Computed values

Within HISS, O-site vacancy in amorphous quaternary In–Ga–Zn–O, In:Ga:Zn = 3:1:2 (168-atom cell, configuration 4, Fermi energy at the conduction band edge, ½O2 reference) (remark: a learned potential made the glass; not checked against measurements; corrected for the glass's own relaxation) is found to have a minimum formation energy among the sites for charge +2 of 2.03 eV and a minimum formation energy among the sites for charge 0 of 2.04 eV.
ReBe2 (P63/mmc) (r2SCAN structure) was studied in PBEsol + Boltzmann transport with a constant mean free path (remark: the same calculation in r2SCAN missed its lab check), where its 295 K ordinary Hall coeff. (low field, B along a, − for electrons, + for holes) equals 0.368 ×10⁻¹⁰ m³/C, its ordinary Hall coefficient R0 in the low-field limit (T = 295 K, H ∥ c, negative for electrons) equals -2.82 ×10⁻¹⁰ m³/C and its directional mean of the ordinary Hall coefficient for ωcτ ≪ 1 at 295 K (RH < 0 for electrons) equals -0.693 ×10⁻¹⁰ m³/C.